r²SCAN+rVV10 gives the reaction O-Mn(C5H5)* + H2 → O-MnH* + CpH (co-reactant's ligand exchange; following O-H* + MnCp2 → O-Mn(C5H5)* + CpH; the grafted Mn is bonded to one O and one OH of the surface) on alpha-cristobalite SiO2 (101) surface, single silanol coverage 4.9 /nm² (1.63 nm² cell) (remark: not checked against measurements; the reference surface isn't in its lowest form; the reference surface relaxed to a lower form) an adsorption energy before reaction (negative if bound) of -0.07 eV.
PBEsol ΔSCF on r²SCAN+rVV10 geometries gives an N atom (bonded to 5 Ta of the surface) of reacted NF3 (split into N (on Ta) and 3 × F (on Ta)) on bare Ta(110) (coverage 0.81 per nm²) (remark: not checked against measurements; other products may be lower) an EB(N 1s) + Φ(adsorbate-free surface) − EB(N 1s of N bonded to 3 F in gas-phase NF3) of -11.66 eV.
r2SCAN predicts that an O atom (bonded to 3 In and 1 Ga; to 2 In and 2 Ga without the defect; 3.57 Å from the defect) at an O vacancy (charge 0; the missing O was bonded to 2 In and 2 Ga; nearest metals Ga at 1.7 Å, In at 2.3 Å, Ga at 2.4 Å, In at 2.5 Å and Ga at 3.5 Å) in indium gallium oxide (amorphous, 3 In per 1 Ga) (remark: not checked against measurements; a learned potential made the glass; the structure isn't a minimum in HSE06; it may ionize in a larger cell; with the core hole its sign may differ) has an initial-state O 1s binding energy relative to the average for oxygen in the defect-free film of -0.06 eV and an initial-state O 1s core-level binding energy shift relative to the same atom in the defect-free structure of -0.31 eV.
HSE06 (partly with r²SCAN force constants) + T-matrix and Boltzmann transport gives interstitial Ta in zinc-blende BP (F-43m) (charge +1, no free-carrier scattering, 1e20 defects/cm³) (remark: the same calculation in r2SCAN missed its lab check on dopants that give free carriers; from a small supercell, whose images affect the defect strongly) a 300 K lattice thermal conductivity with phonon MFPs boundary-limited to 20 nm of 20.3 W/mK, a 300 K lattice thermal conductivity with phonon MFPs boundary-limited to 100 nm of 33.7 W/mK and a 300 K lattice thermal conductivity with phonon MFPs boundary-limited to 1000 nm of 44.1 W/mK.
DD-PBE0 on HSE06 geometries gives Al on Ga's site next to interstitial F in wurtzite GaN (P63mc) (charge 0, spin 1/2, about Cs symmetry, nucleus: Al with 1 F at 1.72 Å and 3 N at 1.87 to 1.88 Å, part of the defect, 3.11 Å from the atom with the most spin) (remark: this charge is never the stable one; the isotropic part lacks core polarization) a ²⁷Al isotropic hyperfine coupling constant of -2.66 MHz and a ²⁷Al anisotropic hyperfine constant b (A∥ = a + 2b) of 0.65 MHz.
PBEsol predicts that atomic N_ads on the (111) face of Al (Fm-3m) (unreconstructed, with the B step (close-packed, with a triangular microfacet), on the vicinal (332) surface with terraces 13.1 Å wide, one N per 8.5 Å of step, with N in the terrace's middle, in an hcp hollow, bonded to 3 Al of the terrace) has a z − z(unrelaxed terrace) of 0.59 Å and a shortest N-Al interatomic distance of 1.84 Å.
rev-vdW-DF2 gives the surface step SiCl3OC(CH3)(CHC(CH3)(O))* → SiCl2OC(CH3)(CHC(CH3)(O))* + Cl* on the Co/Si-terminated CoSi2(110) surface (remark: this method missed its lab check; DFT didn't follow the whole path) an Ea,app (from the gas-phase reactant) of -1.35 eV.
r2SCAN predicts that Al3Sc (Pm-3m) (L12 structure, in compression along [110], other stresses relaxed) (remark: past the first instability in r2SCAN) has a compressive true stress σ_true at 18% compressive strain of 78.7 GPa, a compressive true stress σ_true at 20% compressive strain of 94.9 GPa, a compressive true stress σ_true at 22% compressive strain of 112.6 GPa, a compressive true stress σ_true at 24% compressive strain of 133.5 GPa, a compressive true stress σ_true at 26% compressive strain of 158.2 GPa and a compressive true stress σ_true at 28% compressive strain of 184.1 GPa.
optB86b-vdW on r²SCAN geometries gives Os migration by the vacancy mechanism in NbN (P-6m2) (on N's site, paired with a vacancy of N) (remark: not checked against measurements; may not be converged with the cell's size) a vacancy–solute binding energy, positive for attraction of 1.90 eV.
HSE06 gives C_i near the SiO2/4H-SiC(11-20) interface (0.7 Å into the amorphous SiO2 from interface 2, bonded to 1 C + 1 O at charge +2, bonded to 1 C + 1 O + 1 Si at charge -2) (remark: one site in one model; a metastable level; this method missed its lab check) a Franck–Condon level for +1 → 0 above the valence band top of 4H-SiC of 1.50 eV, a Franck-Condon relaxation energy in charge state 0 after the vertical transition from +1 of 1.16 eV, a Franck–Condon level for 0 → +1 above the valence band top of 4H-SiC of -0.04 eV, a Franck-Condon relaxation energy in charge state +1 after the vertical transition from 0 of 0.38 eV and a ΔQ (+1/0) of 1.7 amu^½ Å.
HSE06 predicts that a complex of an O-site vacancy and a Zr-on-Sc substitution in cubic O3Sc2 (Ia-3) (in its lowest form at each charge) (remark: not checked against measurements) has an acceptor ionization energy (0/−) of 5.28 eV, a pressure coefficient of the (0/-1) transition level relative to the valence band maximum of 13 meV/GPa and a d(EC − ET)/dp, 0/-1 level of -5 meV/GPa.
DD-r²SCAN predicts that In on Hf's site next to interstitial H in monoclinic HfO2 (P21/c) (in its lowest form at each charge) (remark: not checked against measurements) has a defect relaxation volume for q = 0 of 3.7 Å³, a rate of change of formation energy with (001) in-plane biaxial tensile strain at charge 0 of -80 meV/% and a strain derivative of the defect formation energy under uniaxial tension along [100], charge state 0 of -33 meV/%.
r²SCAN+rVV10 gives Pca2₁ Hf0.5Zr0.5O2 with 6.25% Sc on cation sites and 3.12% H on anion sites (stress-free, one quasi-random Hf15Zr15Sc2O62H2 cell, uniform polarization reversal through the tetragonal structure) a mean anion displacement between the two polarization states, relative to the cations of 0.565 Å and a path-averaged effective charge of an anion of -1.89 e.
r²SCAN on HSE06 geometries predicts that a Ru-on-Al substitution in α-Al2O3 (R-3c) (charge -2, spin 1/2, about C1 symmetry) (remark: this charge is never the stable one) has a total aluminum spin population of 0.01 electrons, a total oxygen spin population of 0.19 electrons and a total ruthenium spin population of 0.80 electrons.
r2SCAN gives substitutional Nb on the Ti site in amorphous Ru50Ti50 (mean over sites) (remark: not checked against measurements; a learned potential made the glass; only 1 site gave a value) a substitution energy with bulk Nb and bulk Ti as reference states of 0.64 eV.
LAK on r²SCAN geometries predicts that an In atom (bonded to 6 O; 3.15 Å from the defect) at interstitial H (charge -1; as H on metal; nearest metals Zn at 1.6 Å, In at 2.6 Å, Zn at 2.7 Å, Ga at 3.1 Å and Zn at 3.1 Å) in amorphous 5:1:6 indium-gallium-zinc oxide (remark: such values missed their lab check, which had only other elements; a learned potential made the glass; usually not the lowest form at this charge; includes a lasting rearrangement of the glass) has a C_Q (e²qQ/h) of ¹¹⁵In of -170 MHz.
HISS predicts that a Ge dangling bond back-bonded to three Ge atoms near the GeO2/Ge(001) interface (0.9 Å into the Ge from interface 1, total charge 0, reaction: Ge• + HCl → Ge-Cl + H) (remark: one path at one site in one model; an end point may not be fully relaxed; may include a change elsewhere in the stack; not checked against measurements) has an energy of the initial state with respect to the neutral dangling bond plus free HCl of 0.56 eV, a transition-state energy, ETS, with the bare neutral dangling bond and HCl in the gas phase as the energy zero of 2.09 eV, a final-state energy on the reaction path, measured from the unreacted neutral dangling bond and isolated HCl of 1.71 eV and an energy of the separated products relative to the separated reactants of 1.66 eV.
ωB97M-V//ωB97X-D3(BJ) gives gaseous CHFCl2 (name: dichlorofluoromethane) a weight of Cl-centered 3p orbitals in the fragmented anion's excess-electron orbital of 79 %, a weight of C-centered 2p orbitals in the fragmented anion's excess-electron orbital of 16 % and a r_rms of the excess-electron orbital (fragmented anion) of 2.0 Å.
rev-vdW-DF2 predicts that Ru(dmbd)(CO)3 adsorbed on Ru(0001) precovered with 7.5 CO per nm² (1.59 nm² cell, dmbd: 2,3-dimethylbutadiene) has a sum of net atomic Bader charges over the adsorbate of -0.83 e, a change in surface work function after adsorption of -0.91 eV and a harmonic ν_max of the adsorbate of 3139 cm-1.
LAK on r²SCAN geometries predicts that SiGe (F-43m) with Tl on 1.56% of the Si sites (3.7×10²⁰ cm⁻³) (ordered alloy, periodic array of neutral dopants, at the undoped r2SCAN lattice, no spin-orbit coupling) (remark: not checked against measurements) has a valence band maximum relative to the Fermi level of 0.167 eV and a conduction band minimum relative to the Fermi level of 1.122 eV.
PBEsol predicts that atomic Cl_ads on the (110) face of AlNi (Pm-3m) (unreconstructed, with the step along [1-11], on the vicinal (5 4 -1) surface with terraces 10.5 Å wide, one Cl per 9.9 Å of step, with Cl in the terrace's middle, bonded to 1 Al of the terrace and 2 Ni of the terrace) has a z − z(unrelaxed terrace) of 1.78 Å, a nearest-neighbor Cl–Al distance (smaller of 2 distinct values) of 2.32 Å and a minimum Cl–Al separation (largest of its 2 different values) of 2.34 Å.
LDA on r²SCAN+rVV10 geometries predicts that a shorted capacitor of wurtzite Al0.67Sc0.33N (0001) between Mo(110) electrodes (8 cation planes thick, ordered alloy with zigzag chains of the rarer cation, at -2% biaxial strain, bcc Mo strained to fit the film, abrupt single-domain model) (remark: the same calculation in HSE06 missed its lab check; the electrode is strained by up to 6.3%) has an electron barrier Φe at the interface with negative bound polarization charge of 0.85 eV, a Schottky barrier for electrons ΦBn (P toward the contact) of 1.42 eV, a Schottky barrier for holes ΦBp (P away from the contact) of 2.19 eV and a hole barrier height for polarization directed toward the interface of 1.62 eV.
r²SCAN on r²SCAN+rVV10 geometries predicts that a free-standing (-111) slab of monoclinic (P21/c) ZrO2 with 6 cation layers (with 2 H2O taken up on each face, doped with 1 La for Zr and 1 interstitial H per 44 Å² cell, dopants in the second cation layer) (remark: not checked against measurements; sensitive to the arrangement of H) has a vacuum-level step change ΔΔE_vac (doped minus undoped, dopant side minus opposite side) of -0.24 eV.
r²SCAN+rVV10 gives the band of the Ge-O stretch of OH bonded to Ge (4 modes per cell) at the reacting site before the step O-H* + SiMe3(NMe2) → O-SiMe3* + HNMe2 on (2×1)-reconstructed Ge(100) surface with each dimer capped by one OH and one H and all OH on the same side of the row (1.3 nm² cell) a harmonic freq. (intensity-weighted avg.) of 658 cm-1 and a harmonic frequency with H replaced by D of 644 cm-1.
PBEsol on rescaled r²SCAN geometries predicts that a free-standing [001] nanowire (d = 0.77 nm) of Al3Hf (I4/mmm) (D022 structure, 24 atoms per repeat, as Al18Hf6, 300 K, current along the wire) (remark: not checked against measurements; partly reconstructed from the ideal cut; functionals differ widely on its moments; its moments gain little, and may vanish with more k-points; very sensitive to the Fermi level) has a ballistic conductance at E − EF = -0.2 eV of 1.95 G₀, a ballistic conductance at E − EF = -0.1 eV of 2.08 G₀, a ballistic conductance at E − EF = +0.1 eV of 1.31 G₀ and a ballistic conductance at E − EF = +0.2 eV of 1.36 G₀.
r²SCAN+rVV10 predicts that polar orthorhombic (Pca21) Hf0.25Zr0.75O2 with Ge on 3.12% of the cation sites (stress-free, one quasi-random Zr24Hf7GeO64 cell, uniform polarization reversal through the tetragonal structure) has a mean anion displacement between the two polarization states, relative to the cations of 0.529 Å and a path-averaged effective charge of an anion of -1.95 e.
LAK with a full core hole on r²SCAN geometries predicts that an O atom (neighbours In at 2.10 Å (which has 5 O), In at 2.13 Å (6 O), Zn at 2.14 Å (5 O), In at 2.18 Å (5 O)) in indium zinc oxide (amorphous, 5 In per 1 Zn) (defect-free, quenched sample 7, 1 eV broadening, energy scale calibrated to ZnO's measured peak) (remark: not checked against measurements; a learned potential made the glass) has an O K-edge absorption intensity at the top of peak 1 of 4 (as a cross section) of 0.91 Mb, a peak absorption cross section at the oxygen K edge (2nd peak out of 4) of 0.81 Mb, a peak absorption cross section σ_peak at the oxygen K edge (3rd peak out of 4) of 0.70 Mb and a peak absorption cross section σ_peak at the oxygen K edge (4th peak out of 4) of 0.46 Mb.
LAK ΔSCF on r²SCAN geometries gives a metal with a share of the trapped electrons at interstitial H (charge -1; with two electrons trapped on metals) in indium gallium oxide (amorphous, 1 In per 2 Ga) (remark: not checked against measurements; a learned potential made the glass; some sites aren't minima in HSE06; most sites include a lasting rearrangement of the glass; most sites are probably less stable than at charge +1) a 1σ spread of the Ga 2p core-level binding-energy shift over 19 sites where that atom is Ga of 0.25 eV.
a mean-field microkinetic model on r²SCAN+rVV10//rev-vdW-DF2 (worse than guessing on published processes) gives the thermal MoSi2 ALD cycle MoI4/purge/SiH3CH3/purge on Si-terminated hex-MoSi2(10-11) (doses: 10 Pa for 2 s then 100 Pa for 10 s, with 5 s purges) (remark: this model missed its lab check; growth from the precursor alone may be false; saturation is unsure, as dense layers rebuild the surface; no growth of MoSi2; that may be false, as this functional puts deposition too far uphill) a net GPC (Mo, 100 °C) of 0.00 atoms/nm² and a net GPC (Si, 100 °C) of 0.00 atoms/nm².
HISS gives a complex of a Zn-site vacancy and a Cu-on-Zn substitution in wurtzite OZn (P6_3mc) (net spin 3 μB at charge 0 and 2 μB at charge -1) (remark: such values missed their lab check) a vertical photoluminescence energy for electron capture at charge 0 of 1.11 eV, a Franck-Condon photoionization energy for electron release from charge -1 of 3.11 eV, a vertical emission energy for radiative capture of a hole by the defect in charge state -1 of 0.35 eV and an optical ionization energy (vertical) for hole detrapping from charge 0 of 2.35 eV.
RPBE//r²SCAN+rVV10 predicts that the etch step (*Ge)(*Si)(*SiF)GeF + F(g) → (*Si)(*SiF)GeF2 + *Ge• (F• breaking the Ge-Ge back bond) on Si0.5Ge0.5(100)-(2×1), with one F on each dimer atom (at a site where one Ge atom starts bonded to F at 1.74, Si at 2.40, Si at 2.47, Ge at 2.44 Å, 1.22 nm² cell) (remark: not checked against measurements; its electronic state is in doubt; one random arrangement of the alloy) has an energy change from the separated reactants to the product of -2.78 eV.
PBEsol gives N diffusion along the Σ11 symmetric tilt grain boundary of fcc Cu with boundary plane (113) and tilt axis [1-10] (remark: the same calculation in r2SCAN missed its lab check) a diffusion activation energy along [1-10], including any defect formation of 1.01 eV, a diffusion activation energy along [33-2], including any defect formation of 1.26 eV, an activation energy in the easiest direction minus the bulk value of -0.07 eV and a lowest grain-boundary diffusion activation energy relative to bulk, including the segregation energy of -0.69 eV.